{"formula": "AlB2P2As", "sg": "C2", "case": "(100) facet, t_film = 15.4 Å", "xc": "GGA-PBEsol", "electron affinity [eV]": 4.51}
{"formula": "Sn2PtS6", "case": "neutral S vacancy (next to 1 Pt and 2 Sn) in a sheet, 27-atom cell", "xc": "HSE", "remark": "doubtful", "electron affinity [eV]": 4.54}